Computed values

Crystal  Symmetry  Functional  Result
monoclinic iron cobalt tin silicide FeCoSn3Si  C2  DFT-PBEsol  incompressibility 120 GPa
Hg3Zn2S5  R3m  DFT-r2SCAN  electron effective mass m* 0.07 m_0